r²SCAN+rVV10 run on EtSH adsorbed on Si(100)-(2×1), with one H on each dimer atom, coverage 0.85 per nm², intact (remark: not checked against measurements) finished: electronic adsorption energy ΔE_ads, exothermic negative = -0.28 eV